Calculated properties

compound & symmetry & method & B$_0$ [GPa] \\
\hline
AgLa$_2$Pt$_3$Si$_4$ & P$\bar{4}$m2, #115 & PET-OMat-S (machine-learned potential) & 129 \\